Calculated properties

Within HSE06, Li on Cd's site in MgCd3Te4 in Amm2 (site 4e at 0.5 0.25 0.25) (remark: further charges may be stable) is found to have a transition level above valence band (+1/-1) of 0.10 eV and a transition level below conduction band (+1/-1) of 1.82 eV.
N on O's site next to Sr on La's site in hexagonal La2O3 in P-3m1 was studied in PBE0 (remark: the host may rearrange around N_O–Sr_La(+2); the host may rearrange around N_O–Sr_La(+1)), where its transition level above valence band (+2/+1) equals 2.25 eV.
In on Cd's site in Cd4ZnTe5 in R3m (site 3a at 0 0 0.2) was studied in DD-RSH-CAM, where its transition level above valence band (+1/0) equals 1.97 eV and its transition level below conduction band (+1/0) equals 0.01 eV.
Within r²SCAN, an O_C-Fᵢ pair in 4H-SiC in P6₃mc, #186 (remark: at or just beyond a band edge in HSE06) is found to have a transition level above valence band (0/-1) of 2.70 eV.
Zr on Sc's site in cubic Sc2O3 in Ia-3 was studied in HSE06, where its transition level above valence band (+1/-1) equals 5.21 eV and its transition level below conduction band (+1/-1) equals 0.48 eV.
Within DD-RSH-CAM, O vacancy in Bi2Si3O9 in P63/m (site 6h at 0.06 0.81 0.25) (remark: further charges may be stable) is found to have a transition level above valence band (+2/0) of 3.49 eV, a transition level below conduction band (+2/0) of 3.14 eV, a transition level above valence band (0/-1) of 5.98 eV and a transition level below conduction band (0/-1) of 0.66 eV.
S_O in ZnO was studied in HSE06 (remark: the host may rearrange around S_O(+2)), where its transition level above valence band (+2/0) equals 0.08 eV and its transition level below conduction band (+2/0) equals 2.45 eV.
Brᵢ in Li₆NBr₃ in Ibca, #73 was studied in HSE06, where its transition level above valence band (+1/0) equals 1.17 eV, its transition level below conduction band (+1/0) equals 2.32 eV, its transition level above valence band (0/-1) equals 1.18 eV and its transition level below conduction band (0/-1) equals 2.30 eV.